Simulation summary

crystal  symmetry  system  theory  remark  optical ionization energy (vertical) for electron detrapping from charge +1 [eV]
monoclinic HfO2  P2_1/c, No. 14  F–H defect pair (F(O)–H(i)), O site with 3 Hf ligands, mean bond length 2.08 Å, net spin moment 0 μB when the charge is +2 and 1 μB when it is +1  DD-r2SCAN  one charge is never the lowest (negative U); the pair isn't bound at some charges; such values missed their lab check  1.87